First-principles data

Be-doped AlP (F-43m, 7.6×10²⁰ cm⁻³, 3.12% of Al sites substituted), periodic impurity array (q = 0), undoped r2SCAN latt. params., site sym. -43m by r²SCAN (remark: not checked against measurements) => mean NN distance d$_{NN}$ of Be 2.239 Å, Be off-centering distance 0.00 Å, average nearest-neighbor distance of the replaced atom in the undoped crystal 2.372 Å
Be-doped GaP (F-43m, 3.9×10²⁰ cm⁻³, 1.56% of Ga sites substituted), periodic impurity array (q = 0), undoped r2SCAN latt. params., site sym. -43m by r²SCAN (remark: not checked against measurements) => mean NN distance d$_{NN}$ of Be 2.216 Å, Be off-centering distance 0.00 Å, average nearest-neighbor distance of the replaced atom in the undoped crystal 2.361 Å